Simulation summary

## fcc Cu Σ27 (1 -4 1)/(-11 -4 5) asymmetric grain boundary (θ = 35.4°) with interstitial C, site ranked 35 of 65 from the most stable by a learned potential, 1.23 solute atoms per nm²
r²SCAN results
shortest C-Cu distance: 1.91 Å
Bader charge of the C solute: -0.99 e
Voronoi volume of the C solute: 7.7 Å³